Simulation summary

- OH-covered bixbyite-type Y2O3(111) with 3.1 nm⁻² bridge-bonded OH, after one-for-one Br-for-OH exchange of 1.0 OH nm⁻², 1.94 nm² cell: r2SCAN+rVV10 mean Bader charge per added bromine atom bonded to 3 Y -0.80 e, average Br-Y distance for added Br with 3 bonded Y neighbors 3.087 Å
- gaseous BeCl, name: beryllium monochloride: binary-encounter-Bethe (BEB) theory on Hartree-Fock orbitals with an ωB97M-V threshold (remark: this method missed its lab check) maximum total EI cross section 5.35 Å²
- cubic diamond (C), Na substitutional (NaC), charge 0, spin 3/2, about Td symmetry, nucleus: C with 4 C at 1.52 to 1.55 Å, 2.28 Å from the atom with the most spin, mean of 12 alike: HSE06 hybrid DFT principal ¹³C hyperfine coupling constant of smallest magnitude 10.4 MHz, principal ¹³C hyperfine coupling constant of intermediate magnitude 10.4 MHz, largest-magnitude principal component of the carbon-13 HFC tensor 15.2 MHz, core-polarization correction to the ¹³C Fermi-contact hyperfine coupling -1.35 MHz
- the gas-phase dissociative ionization e⁻ + V(O)Et3 → V(O)Et2⁺ + C2H5 + 2 e⁻: B2GP-PLYP-D3(BJ)//ωB97X-D3(BJ) (remark: not checked against measurements) thermochemical onset at 0 K 8.94 eV
- aqueous oxidation of the Ge-Si bond in Ge(OH)3-SiH3, a cluster model of SiGe, by peracetic acid with HF, 3 further explicit waters, etchant at 1 mol/L, its parts already together, multistep oxidation: r2SCAN-D4/SMD//B3LYP-D4 (remark: this method missed its lab check; the vibrations don't confirm a saddle) Gibbs energy of the eighth transition state relative to the separated reactants (H transfer, 25 °C) 10.2 kJ/mol
- 4H-SiC:In (P63mc, 0.781% of C sites, [In] = 3.8×10²⁰ cm⁻³), periodic array of neutral dopants, site beside 4 Si (hexagonal), at the undoped r2SCAN lattice, site symmetry 3m, no spin-orbit coupling: LAK on r2SCAN geometries (remark: not checked against measurements; another form is close in energy, and other methods may prefer it) theoretical mean energy of the lowest minority-spin In p level in the gap (above the valence band edge) 1.24 eV, theoretical bottom of the lowest minority-spin In p level in the gap (above the valence band edge) 1.22 eV, theoretical top of the lowest minority-spin In p level in the gap (above the valence band edge) 1.26 eV, filling of the lowest minority-spin In p level in the gap 100 %, share on In of the lowest minority-spin In p level in the gap 31 %
- 1L-GaSe on polar 1L-In2Te3 (α-In2Se3 type), 2×2 on √3×√3 cells, rotated by 30°, the polar layer strained to fit, the polar layer's dipole towards GaSe, which lies on its fourfold side: r2SCAN+rVV10 (remark: not checked against measurements) CBM of GaSe relative to the CBM of the polar layer 0.349 eV, E_C of GaSe relative to E_vac on the polar-layer side of the stack -4.510 eV
- beta-Ga2O3 [C2/m], Si on Ga's site next to Zn on Ga's site, in its lowest form at each charge: r2SCAN meta-GGA (remark: not checked against measurements) (+/0) charge transition level above the VBM 0.09 eV, rate of change with pressure of E_T − E_V for the (+1/0) level -5 meV/GPa, d[E_C − ε(+1/0)]/dP 50 meV/GPa
- Ni(EtCp)2 adsorbed on Ni/Si-terminated NiSi(010) (axes b < a < c): detailed balance with unit sticking on rev-vdW-DF2 (remark: this method missed its lab check on binding energies) common logarithm of the desorption rate coefficient k_des in s⁻¹ at 200 °C -4.3, common logarithm of the desorption rate coefficient k_des in s⁻¹ at 300 °C 0.0, common logarithm of the desorption rate coefficient k_des in s⁻¹ at 400 °C 3.1
- protolytic elimination of H2 from IrH(PF3)4 + HCl to form IrCl(PF3)4 in the gas phase: ωB97X-D3(BJ) reacting Ir-H bond length in reactant 1 1.63 Å, Ir–H Mayer bond order in the first reactant (reacting bond) 0.72, Hirshfeld atomic charge on iridium in reactant 1 -0.23 e, d(H–Cl) of the reacting bond in the second reactant 1.28 Å, H–Cl Mayer bond order in the second reactant (reacting bond) 0.99
- F⁻-induced Si–O bond scission in the SiO2 model cluster SiF3-OSiH3 in water, 6 further explicit waters, etchant at 1 mol/L, associative path: LC-ωPBE-D3(BJ)/SMD//B3LYP-D4 (remark: this method missed its lab check) maximum Gibbs energy rise from the reactants or any minimum to a later transition state at 25 °C 34.6 kJ mol⁻¹, lg(k/s⁻¹) per bond from Eyring theory at 25 °C and c(etchant) = 1 mol/L 6.7
- OH-terminated α-cristobalite SiO2(101) with 4.9 single Si-OH groups per nm², band of the bend of OH bonded to Si (mixed with the Si-O stretch of OH bonded to Si; the higher in wavenumber of 2 such; one mode per cell) at the reacting site before the step O-HfCl3* + tBuOH → O-HfCl2(OtBu)* + HCl (earlier: HfCl4 binds at O-H and loses Cl as HCl), 1.6 nm² cell: rev-vdW-DF2 (remark: such values missed their lab check in r2SCAN+rVV10) harmonic vibrational frequency 895 cm-1
- InAlP2 [P-4m2, no. 115], Al-site Mn (MnAl): HSE06 hybrid DFT (remark: this method missed its lab check) most positive stable charge state 0.00 e, minimum stable charge q_min -1 e
- clean (0001) surface of β-Si3N4, C atom (in CHO; bonded to H and O, and to N of the surface) of reacted HCOOH (split into OH (on Si) and CHO (on N and Si)), coverage 0.67 per nm²: r2SCAN on r2SCAN+rVV10 geometries (remark: the surface is metastable, as it has a lower form; other products may be lower) ground-state Bader charge of C 1.39 e
- A-type La2O3, La-site Cr (CrLa), charge 0, spin 3/2, about Cs symmetry, nucleus: La with 7 O at 2.36 to 2.80 Å, 3.97 Å from the atom with the most spin, mean of 2 alike: HSE06 hybrid DFT (remark: hardly checked against measurements for such a metal; the isotropic part lacks core polarization) ¹³⁹La Fermi contact hyperfine coupling 4.73 MHz, b(¹³⁹La) (A∥ = a_iso + 2b) 0.46 MHz
- bilayer of α-In2Se3-type In2Te3 (fourfold side down) in AbBcA CbBaC stacking, sites lettered from the bottom, anions in capitals: r2SCAN+rVV10 (remark: rough, as the gap is nearly or fully closed; a layer's own planes slip at some shifts, so it may keep its form only by symmetry) van der Waals gap (distance between facing atomic planes) 3.303 Å, interlayer C-mode frequency (rigid-layer approximation) 10.9 cm-1, out-of-plane rigid-layer mode frequency 17.7 cm-1
- hydroxylated monoclinic HfO2(-111), with 2.3 terminal OH and 2.3 bridging OH per nm², band of the antisymmetric Hf-O stretch of O bonded to three Hf (mixed with the skeletal bend at Hf bonded to seven O; antisymmetric Hf-O stretch of O bonded to two Hf; one mode per cell) at the reacting site before the step (O)2HfCl2* + H2O → (O)2HfCl(OH)* + HCl (earlier: HfCl4 binds at O-H and loses Cl as HCl, then the grafted group loses Cl as HCl to another O-H), 1.3 nm² cell: rev-vdW-DF2 (remark: not checked against measurements; less sure, as it couples to atoms that were held) integrated IR absorption intensity per cell, polarised along the surface normal 19 km/mol
- amorphous In-Ga-Zn oxide (In:Ga:Zn = 3:1:1), O atom (bonded to 2 In and 1 Zn; 3.57 Å from the defect) at an O vacancy holding two H (charge +2; as one H on metal and a hydroxyl; the missing O was bonded to 2 In and 1 Ga; nearest metals Ga at 1.7 Å, In at 2.3 Å, In at 2.9 Å, In at 3.3 Å and Zn at 3.4 Å): HSE06 on r2SCAN geometries (remark: such values missed their lab check; a learned potential made the glass; includes a lasting rearrangement of the glass) NQCC C_Q for ¹⁷O 5.86 MHz
- Ta diffusion along the symmetrical [1-10] tilt boundary (Σ = 3, (112) boundary plane) in face-centred cubic Rh: DFT (PBEsol) (remark: the same calculation in r2SCAN missed its lab check) E(substitutional Ta) − E(most stable Ta state there) 0.00 eV, ΔE(Ta_Rh–V_Rh) vs. the lowest-energy Ta configuration there 1.57 eV, energy difference between the Ta interstitial or interstitialcy and the most stable state of Ta there 3.01 eV
- Si(001)/SiO2 interface, Si dangling bond (backed by three Si, a centre of the Pb family) near the interface, 0.9 Å into the Si from interface 1, total charge -1, reaction: Si-H + H in a bond of the channel → bare Si + H2: HSE06 hybrid DFT (remark: one path at one site in one model; the bonds that change differ from those named; this method missed its lab check) energy of the transition state relative to the neutral dangling bond alone, H2 in the gas and an electron at the conduction edge of Si 0.46 eV, energy of the final state relative to the neutral dangling bond alone, H2 in the gas and an electron at the conduction edge of Si -0.08 eV
- SiO2 on the polar planes of GaN, Ga atom (bonded to 3 N at 1.93 to 1.94 Å; 1.9 Å from the defect's centre; 3.4 Å into the GaN from the interface at the Ga face (0001) of GaN) at an N vacancy (charge +1; 3.9 Å into the GaN from the interface at the Ga face (0001) of GaN) in a stack: HSE06 ΔSCF (remark: atoms' shifts narrowly missed their lab check; one small model of the interface) ΔBE (Ga 2p, same atom, with defect minus without) 0.58 eV
- the reaction Co(iPr-dad)2* → Co(CH3CH(CH3)NCHCNCH(CH3)CH3)(iPr-dad)* + H* on Co/Si-terminated CoSi(100) precovered with 1.9 N(CH3)2 per nm², 1.56 nm² cell, iPr-dad: 1,4-diisopropyl-1,4-diazabutadiene: rev-vdW-DF2 (remark: this method missed its lab check on clean surfaces' barriers; any barrier to entering the layer is left out) transition-state level on the energy profile, with the gas-phase reactant as zero -0.84 eV
- clean RuAl(110) slab, Ru atom (bonded to 7 C, and to 2 Al and Ru of the surface) of intact adsorbed (2,4-dimethylpentadienyl)(ethylcyclopentadienyl)ruthenium, coverage 1.00 per nm²: RPBE ΔSCF on r2SCAN+rVV10 geometries (remark: its lab check passed, but had no case like this; partly dissociated, with a bond stretched by over 18%; its calibration, in a metal, may not carry over; less sure for a transition metal in a compound) Ru 3d5/2 core-level binding energy (CLBE, Fermi-level reference, aligned to one measured peak) 279.84 eV
- TiN(221) surface [Fm-3m, no. 225], unreconstructed, vicinal to Ti-ended (111), second lowest-energy edge termination in PBEsol at midway chemical potentials, whose least coordinated atom is Ti with 2 neighbours, with 0.33 fewer N atoms per period than the crystal and its terraces would have: DFT (PBEsol) (remark: not checked against measurements) surface energy (chemical potentials midway between the pure elements' limits) 4.23 J/m²
- a single Pb adatom on Ru(0001), with a full layer of H in fcc hollows: transition-state theory on rev-vdW-DF2 (remark: the same calculation in r2SCAN+rVV10 missed its lab check on barriers; the prefactor is assumed, and may be tenfold off; only a scale, as the barrier is under 3 kT) per-path rate constant for hopping in the lowest-barrier direction at 25 °C 1.2e+12 s⁻¹, per-path rate constant for hopping in the lowest-barrier direction at 100 °C 2e+12 s⁻¹, per-path rate constant for hopping in the lowest-barrier direction at 250 °C 4.2e+12 s⁻¹, per-path rate constant for hopping in the lowest-barrier direction at 400 °C 6.7e+12 s⁻¹
- monoclinic (P21/c) Hf0.5Zr0.5O2 with Sr on 3.12% of the cation sites and W on 3.12% of the cation sites, stress-free, one quasi-random Hf15Zr15SrWO64 cell: r2SCAN+rVV10 (remark: not checked against measurements) B_H 166 GPa, shear modulus (Voigt–Reuss–Hill average) 95 GPa
- hafnon (HfSiO4), P–Ti defect pair (PSi–TiHf), charge 0, spin 1/2, about C2v symmetry, nucleus: Ti with 8 O at 2.08 to 2.63 Å, part of the defect and with the most spin: HSE06 hybrid DFT (remark: not checked against measurements) ⁴⁷Ti quadrupolar coupling constant -44.7 MHz, nuclear quadrupole coupling asymmetry η 0.83
- the reaction Ir(Me-amd)(CO)2* → Ir(CH3NC(CH3)NCH2)(CO)2* + H* on Ir(111) precovered with 1.9 Me-amd per nm², 1.61 nm² cell, Me-amd: N,N'-dimethylacetamidinate: r2SCAN+rVV10//rev-vdW-DF2 (remark: the same calculation in rev-vdW-DF2 missed its lab check on clean surfaces' barriers) E_a from the adsorbed reactant 0.60 eV, transition-state level on the energy profile, with the gas-phase reactant as zero -3.17 eV, change in transition-state energy from the clean surface, with both energies relative to the gas 0.39 eV
- amorphous gallium zinc oxide with an atomic Ga:Zn ratio of 1:5, O atom (bonded to 4 Zn; to 5 Zn without the defect; 3.28 Å from the defect) at interstitial H (charge -1; as a hydroxyl; nearest metals Zn at 2.4 Å, Zn at 2.5 Å, Zn at 2.6 Å, Zn at 2.6 Å and Zn at 2.8 Å): r2SCAN meta-GGA (remark: such values missed their lab check; a learned potential made the glass; it may ionize in a larger cell; metals trap two of the electrons, and in HSE06 such forms are almost never as stable as charge +1; includes a lasting rearrangement of the glass) NQCC C_Q for ¹⁷O -2.41 MHz, asymmetry parameter of the nuclear quadrupole interaction 0.52
- amorphous mixed oxide of indium, gallium and zinc in the atomic proportions 1:2:1, Ga atom (bonded to 4 O; 3.55 Å from the defect) at interstitial H (charge -1; as H on metal; nearest metals Zn at 1.6 Å, Ga at 1.8 Å, Ga at 2.6 Å, Ga at 3.2 Å and In at 3.2 Å): r2SCAN meta-GGA (remark: such values missed their lab check; a learned potential made the glass; usually not the lowest form at this charge; includes a lasting rearrangement of the glass; the sign means little, as η is near 1) NQCC C_Q for Ga-71 -10.8 MHz, asymmetry parameter of the nuclear quadrupole interaction 1
- initially bare Ge(100), with buckled dimers (p(2×2)), then modified (added HCl: 0.8 per nm²), recoil ejection of Cl from the surface, kick along the outward normal to the Cl atom, which has 1 Cl-Ge bond to the surface and is outermost, 1.28 nm² cell at 0 K, one trajectory after a recoil of 4.011 eV: r2SCAN molecular dynamics magnetic moment from the spin density inside the Cl's atomic spheres at a simulation time of 13.13 fs 0.00 μB, magnetic moment from the spin density inside the Cl's atomic spheres at a simulation time of 24.12 fs 0.00 μB, magnetic moment from the spin density inside the Cl's atomic spheres at a simulation time of 41.72 fs 0.00 μB, magnetic moment from the spin density inside the Cl's atomic spheres at a simulation time of 61.52 fs 0.35 μB, magnetic moment from the spin density inside the Cl's atomic spheres at a simulation time of 83.52 fs 0.40 μB
- HF2⁻/NH4⁺ etching of the Ge-H bond of the GeH2(GeH3)-H cluster (model for Ge) in water, 3 further explicit waters, etchant at 1 mol/L, its parts already together, direct path with no adduct: PBE0-D3(BJ)/SMD//B3LYP-D4 (remark: this method missed its lab check; the change with temperature is unreliable; ωB97M-V's barriers for Ge and SiGe are far above those from measured etch rates) log₁₀(k_TST/s⁻¹) per bond (80 °C, [preassociated etchant] = 1 M) -6.7